Simulation summary

[r2SCAN] MoReSi2 (P-6m2), (20-23) surface: surface energy σ = 2.58 J m⁻²
[r2SCAN] (211) Sc₄Ca₃O₈ surface (P4₃32): surface energy σ = 1.11 J m⁻²
[PBEsol] (310) Sn₃Ba₄SbO₁₂ surface (Im3̄m): surface energy σ = 1.02 J m⁻²
[r2SCAN+rVV10] Cs2CdGeTe4 (C2/c), (111) surface: surface energy σ = 0.23 J m⁻²
[r2SCAN] (301) Al₄PtCo₃ surface (P4/mmm): surface energy σ = 2.17 J m⁻²
[r2SCAN+rVV10] (100) LaTlSe₂ surface (Fd3̄m): surface energy σ = 0.46 J m⁻²
[r2SCAN] (210) Pt₃NiSi₄ surface (P2₁/m), no spin: surface energy σ = 1.42 J m⁻²
[r2SCAN+rVV10] (111) SnNa₂S₃ surface (C2/m): surface energy σ = 0.56 J m⁻²
[r2SCAN+rVV10] Rb2SnTe4 (C2/m), (20-1) surface: surface energy σ = 0.19 J m⁻²
[r2SCAN+rVV10] Cu2MgGeTe4 (I-42m), (110) surface (remark: may be polar): surface energy σ = 0.55 J m⁻²
[r2SCAN] (101) AuBa surface (Cmcm): surface energy σ = 0.48 J m⁻²
[r2SCAN+rVV10] SiPF7 (P1), (210) surface: surface energy σ = 0.11 J m⁻²
[r2SCAN+rVV10] (114) ordered Mg₀.₅Hg₀.₅SnP₂ surface (I4̄): surface energy σ = 0.88 J m⁻²
[r2SCAN] Co4Pt (I4/m), (231) surface: surface energy σ = 2.21 J m⁻²
[r2SCAN+rVV10] (202̄1) ScLuTe₂ surface (P3̄m1): surface energy σ = 0.91 J m⁻²
[r2SCAN] Ta2Ni3Si (P63/mmc), (10-13) surface: surface energy σ = 2.79 J m⁻²
[r2SCAN] Pd5TlAs (P4/mmm), (001) surface: surface energy σ = 1.18 J m⁻²
[r2SCAN] (101̄1) Au₅Na₃S₄ surface (R3̄m): surface energy σ = 0.28 J m⁻²
[r2SCAN+rVV10] Mg4Ag3AuSb4 (I-4c2), (112) surface: surface energy σ = 0.76 J m⁻²
[r2SCAN+rVV10] (112̄0) SnPbGe₂Te₄ surface (R3m): surface energy σ = 0.44 J m⁻²
[r2SCAN] (213̄1) Ba₃Ti₃O₁₂B₂ surface (P6̄2m): surface energy σ = 1.11 J m⁻²
[r2SCAN] (011) ordered ZnI₂.₅Cl₀.₅ surface (Pmma): surface energy σ = 0.05 J m⁻²
[r2SCAN] CaHf3B8 (P6/mmm), (11-21) surface: surface energy σ = 2.78 J m⁻²
[r2SCAN] (071) Cr₉C₇N₂ surface (Amm2), no spin: surface energy σ = 3.78 J m⁻²